formula & symmetry & functional & result \\
\hline
cubic Ti$_{3}$Te & Pm$\bar{3}$n, #223 & r²SCAN+rVV10, from the optical spectrum & plasma frequency ω$_{p}$ of the free electrons 3.55 eV \\
tetragonal ZrNi$_{2}$Ir & P4/mmm, #123 & r2SCAN & mean atomic volume 13.8 Å^3/atom \\